DFT results

1. Y2RhGa3 [P63/mmc, No. 194]: DFT-r2SCAN density of states at the Fermi level 0.47 per eV per atom
2. La12Pd5Sn [Immm, No. 71]: DFT-r2SCAN density of states at the Fermi level 0.95 per eV per atom
3. V12RhAl3 [Pmmm, No. 47]: DFT-r2SCAN density of states at the Fermi level 1.16 per eV per atom
4. La2Mg4CuAu [Amm2]: DFT-r2SCAN density of states at the Fermi level 0.56 per eV per atom